First-principles data

Within r2SCAN+rVV10, the ligand transfer F* + SiCl3(CH3) → Cl* + SiFCl2(CH3), which hands Cl to a top Zr atom (originally bonded to 6 F) on β-phase ZrF4(100) (1.54 nm² supercell) is found to have a TS Bader partial charge on the reacting Zr atom of 2.86 e, a TS Bader partial charge on the reacting F atom of -0.81 e, a TS Bader partial charge on the reacting Si atom of 2.96 e and a TS Bader partial charge on the reacting Cl atom of -0.65 e.